Calculations on Mo₄Li₃O₅N₃ (C2/m) (gap: HSE06, wavelength: 589, thickness: 500) with r²SCAN with independent particles and HSE06's gap, where absorption reaches 1 per μm (remark: by direct transitions alone, 0.80 eV above the indirect gap) yield a photon energy at which the absorption coefficient reaches 1 μm⁻¹ of 1.98 eV.